Simulation summary

Cu1 La2 Ru1 Sb4 (P-4m2), (100) plane strained biaxially by -1%
functional: DFT-PBE
density of states within about 0.2 eV of the Fermi level: 0.724 states/eV per atom
spin polarisation near the Fermi level: 1.53 %
largest spin moment on one atom: 0.215 μB
energy relative to the unstrained cell: 1.575 meV/atom
mean in-plane stress, positive in tension: -0.971 GPa

B1 Gd1 Si1 W2 (Cmcm)
functional: PBE+U
energy of formation: -0.24 eV per atom

ordered InSe0.5S0.5 (R3m)
functional: SevenNet-0+D3(BJ) (machine-learned potential)
elastic constant C44: 8.38 GPa

GaAlN2 (R-3m), +1% biaxial strain in the (0001) plane
functional: PET-MAD-S 1.6 (machine-learned potential)
volume: 8.9 Å³ per atom

ordered Ta0.5Nb0.5P (Pc), (001) plane strained biaxially by -1.5%
functional: DFT-PBEsol
longest distance from P to its first shell of neighbours: 2.508 Å
strain normal to the (001) plane: 1.426 %

O6 Sc1 Sn2 Ta1 (Fm-3m)
functional: DFT-r2SCAN
lattice constant a: 8.116 Å
density: 6.949 g/cm³
mean distance to the nearest neighbour: 2.168 Å
shortest distance from O to its first shell of neighbours: 1.980 Å
longest distance from O to its first shell of neighbours: 2.078 Å

Hg1 Se3 Sn2 (P-3m1)
functional: PET-OMat-S (machine-learned potential)
energy of formation: -0.21 eV per atom

MgCd2HgTe4 (Cm), -2.4% uniaxial strain along [001]
functional: DFT-PBEsol
lattice constant a: 15.29 Å
lattice constant b: 4.638 Å
lattice constant c: 7.715 Å
density: 5.931 g/cm³
mean distance to the nearest neighbour: 2.785 Å
shortest distance from Te to its first shell of neighbours: 2.774 Å